Q: What does r²SCAN give for Re at the Σ11 (113)[11̄0] STGB in bcc Mo (one impurity atom per 0.99 nm²) (remark: this method missed its lab check)?
A: The E_seg,min (from a bulk Mo substitutional site, negative if bound) is -0.47 eV.